Simulation summary

crystal	space group	case	functional	remark	result
clean molybdenum (110) surface	-	reaction Hhfac → C5HF6O2* + H* (by C-H scission; Hhfac = hexafluoroacetylacetone (enol)), 1.12 nm² cell, gas at 10 Pa	transition-state theory on rev-vdW-DF2//r2SCAN+rVV10	this method missed its lab check on sticking probabilities	activation energy of the reaction from the adsorbed state, from the local Arrhenius slope at 250 °C 0.50 eV; log10 k_fwd (k_fwd in s⁻¹, adsorbed reactant) at 250 °C 8.7; log10 of the backward rate constant (s⁻¹) at 250 °C 4.5; log10 γ (γ = reaction probability per collision) at 250 °C 0.0
VAl3	I4/mmm	(211) surface, outer planes as cut: Al/Al/V/Al at depths of 0.0/0.4/0.8/1.2 Å, axes: 3.8 × 3.8 × 8.3 Å	optB88-vdW//rev-vdW-DF2	not checked against measurements	work function 4.63 eV